| compound | system | theory | remark | intensity-weighted centroid of the harmonic frequencies [1/cm] |
|---|---|---|---|---|
| α-cristobalite SiO2(101) surface with 4.9 single silanol groups per nm² | band of the O-H stretch of weakly hydrogen-bonded OH bonded to Si (the higher in wavenumber of 2 such; 2 modes per cell) at the reacting site before the step Ge-O-H* + HfCl4 → Ge-O-HfCl3* + HCl (earlier: GeCl4 binds at O-H and loses Cl as HCl, then H2O replaces the grafted group's Cl with OH, releasing HCl (three times)), 1.6 nm² cell | GGA-PBEsol | such values missed their lab check in r2SCAN+rVV10 | 3607 |